Computed values

RuCo3 (space group No. 164), (10-10) facet, 11.1 Å film by r2SCAN => density of states within about 0.2 eV of the Fermi energy 0.874 states/eV per atom, spin polarization ratio near the Fermi energy -43.04 %, highest spin moment of any atom 2.075 μ_B
Ni2GaGe2 (space group No. 59), (0 1 0) facet, 8.2 Å film by PBEsol => density of states within about 0.2 eV of the Fermi energy 0.397 states/eV per atom
Ag2Cu7 (space group No. 139), (1 1 0) facet, 5.8 Å film by r2SCAN => density of states within about 0.2 eV of the Fermi energy 0.279 states/eV per atom
Hf2Ga5 (space group No. 127), (1 0 0) facet, 14.0 Å film by OFR2 => density of states within about 0.2 eV of the Fermi energy 0.677 states/eV per atom
V2FePt3 (space group No. 65), (0 1 0) facet, 5.7 Å film by r2SCAN (remark: not the ground state) => density of states within about 0.2 eV of the Fermi energy 0.894 states/eV per atom, spin polarization ratio near the Fermi energy 9.23 %, highest spin moment of any atom 2.971 μ_B
ZrNi2Sn (space group No. 194), (11-20) facet, 10.6 Å film by LDA => density of states within about 0.2 eV of the Fermi energy 0.750 states/eV per atom
RhNi4Cu4 (space group No. 139), (1 1 0) facet, 10.7 Å film by r²SCAN+rVV10 => density of states within about 0.2 eV of the Fermi energy 0.994 states/eV per atom, spin polarization ratio near the Fermi energy -59.75 %, highest spin moment of any atom 0.848 μ_B
MoPt6Ni5, (001) thin film, about 11 Å thick ({110} on the underlying tetragonal axes), with Pd for the outermost Ni by LDA => density of states within about 0.2 eV of the Fermi energy 1.211 states/eV per atom, spin polarization ratio near the Fermi energy -24.54 %, highest spin moment of any atom 0.418 μ_B
Sc5SnBi4 (space group No. 87), (1 1 0) facet, 13.2 Å film by r²SCAN+SOC => density of states within about 0.2 eV of the Fermi energy 0.376 states/eV per atom
Fe7Co2 (space group P-3m1), (0001) surface, 21.8 Å film by r2SCAN => density of states within about 0.2 eV of the Fermi energy 0.472 states/eV per atom, spin polarization ratio near the Fermi energy -39.55 %, highest spin moment of any atom 3.063 μ_B
SrLaAgIn (space group No. 216), (1 1 0) facet, 11.0 Å film by r²SCAN+SOC => density of states within about 0.2 eV of the Fermi energy 0.639 states/eV per atom
Sc4AsTe4 (space group C2/m), (010) surface, 8.0 Å film by r²SCAN+SOC => density of states within about 0.2 eV of the Fermi energy 0.503 states/eV per atom